{"compound": "one F atom replacing one O atom in amorphous Ga-Zn oxide (Ga:Zn atomic ratio 5:1)", "system": "O position with first-shell Ga at 1.84, 1.88, 1.90 Å in the undefected host, EF at the CB minimum, (1/2)F₂ and (1/2)O₂ as energy references", "method": "r²SCAN", "remark": "a learned potential made the glass; not checked against measurements; one site in one model", "defect formation energy E^f[X^q] for q = +1 [eV]": -0.02}
{"compound": "hydroxylated wurtzite ZnO(0001), with 5.6 bridging OH per nm²", "system": "reaction O-H* + Zn(acac)2 → O-Zn(acac)* + Hacac (first ligand exchange), 1.08 nm² cell", "method": "ωB97M-V//r²SCAN+rVV10", "remark": "not checked against measurements; a bond of the adsorbed molecule has already changed; the polar slab has an unscreened field", "reactant adsorption energy (negative if bound) [eV]": -2.28}
{"compound": "Pca2₁ Hf₀.₅Zr₀.₅O₂ with 6.25% Er on cation sites, compensated by vacancies on 1.56% of O sites", "system": "in-plane lattice fixed to the polar phase's (111) plane at -2% biaxial strain, most stable orientation of this phase, one Hf₁₅Zr₁₅Er₂O₆₃ special quasirandom structure", "method": "LDA", "remark": "not checked against measurements", "energy difference from the polar Pca2_1 film, E − E_film(Pca2_1) [meV per formula unit]": -0.6}
{"compound": "Al(N(CH3)2)2Cp adsorbed on Al-terminated NiAl(100)", "method": "detailed balance with unit sticking on r²SCAN+rVV10//rev-vdW-DF2", "remark": "the same calculation in rev-vdW-DF2 missed its lab check on binding energies; an adsorbate's ring lies on the surface, and has nearly left its metal", "log10 of the rate constant for desorption in s⁻¹ at 200 °C": -25.4, "log10 of the rate constant for desorption in s⁻¹ at 300 °C": -16.9, "log10 of the rate constant for desorption in s⁻¹ at 400 °C": -11.0}
{"compound": "hexagonal carborundum (SiC)", "space_group": "#186", "system": "interstitial N atom at the Si-type core of the Frank partial of vacancy character, 4H polytype, b = 1/4[0001], line direction ⟨11-20⟩, fault plane (0001), lowest-energy core found, one defect every 12.3 Å along the line", "method": "HSE06 on r²SCAN geometries", "remark": "not checked against measurements", "bulk defect level (0/-1) above Ev [eV]": 2.03}
{"compound": "monoclinic hafnium(IV) oxide", "space_group": "#14", "system": "Si replacing Hf next to the Cu interstitial, charge 0, spin 1/2, about C1 symmetry, nucleus: O with 1 Cu at 2.08 Å and 3 Hf at 2.11 to 2.17 Å, 2.08 Å from the atom with the most spin", "method": "HSE06", "¹⁷O hyperfine coupling (Axx + Ayy + Azz)/3 [MHz]": -51.8, "¹⁷O anisotropic HFCC A_aniso (A∥ = A_iso + 2A_aniso) [MHz]": -7.53, "∫(ρ↑ − ρ↓) dV over the atom's Voronoi cell [electrons]": 0.052, "s-projected spin magnetization within the atom's PAW sphere [electrons]": 0.006, "l = 1 component of the spin population in the atom's PAW sphere [electrons]": 0.036}
{"compound": "CO adsorbed on fluorinated α-Al₂O₃(1-102) with 8.2 terminal F and 8.2 bridging F per nm²", "system": "0.82 intact molecules per nm²", "method": "r²SCAN+rVV10", "remark": "the surface is metastable, as it has a lower form", "adsorption-induced deformation energy of the surface [eV]": 0.03, "distortion energy of the adsorbate, E_dist,ads [eV]": 0.00, "adsorbate-surface interaction energy E_int at the adsorbed geometry [eV]": -0.22, "E_ads,nl (nonlocal dispersion part of the adsorption energy) [eV]": -0.10, "adsorption ΔZPE [eV]": 0.03, "highest harmonic wavenumber of the adsorbate [cm-1]": 2213}
{"compound": "F solute at the (11-22)[1-100] STGB in hcp Ru", "system": "1.06 solute atoms/nm²", "method": "r²SCAN", "remark": "this method missed its lab check", "segregation energy at the most stable site, relative to the most stable site in bulk Ru (negative = bound) [eV]": -0.98}